First-principles data

Ni3Pd4 (R-3m), (10-17) surface; r²SCAN; surface energy 1.6 J/m²
Ir3S8 (R-3); r²SCAN+rVV10; energy of formation -0.5 eV per atom
Mg2CdO3 (Immm); r²SCAN+rVV10; density 5.45 g/cm³; energy above competing phases 85 meV/atom; cohesive energy 4.62 eV/atom
tetragonal Cs2NiO2 (#139); r²SCAN+U with independent particles and r²SCAN+U's gap, where absorption reaches 1 per μm (remark: by direct transitions alone, 0.03 eV above the indirect gap); photon energy at which absorption reaches 1 per μm 2.82 eV